First-principles data

- Ta2Ru3IrAl2 (space group P4mm), (110) surface plane, 6.5-Å-thick slab: HISS workfunction 4.8 eV
- CuGe2As3 (space group Imm2), (100) surface plane, 7.9-Å-thick slab: DFT (LDA) workfunction 5.0 eV
- PdZrSb2 (space group P4/nmm), (100) surface plane, 6.3-Å-thick slab: DFT-PBEsol workfunction 4.4 eV
- Pt2Pd3Cu (space group P4/mmm), (110) surface plane, 7.8-Å-thick slab: DFT-PBEsol workfunction 5.3 eV
- Ca8Mg2In (space group Imm2), (100) surface, 8.2 Å film: HSE03 workfunction 3.0 eV
- Pd2Au8Al (space group C2/m), (100) surface plane, 13.8-Å-thick slab: DFT-HSE06 workfunction 4.9 eV
- MnPdTe4, film, in (010) orientation,, ~8 Å thick ({11-20} of the parent hexagonal lattice), outermost Mn replaced by Fe: HSE12s (remark: doubtful: this k-mesh is coarse for a metal) workfunction 5.0 eV
- Ba3CaMg2 (space group P4/mmm), (110) surface, 9.0 Å film: HISS+SOC workfunction 2.5 eV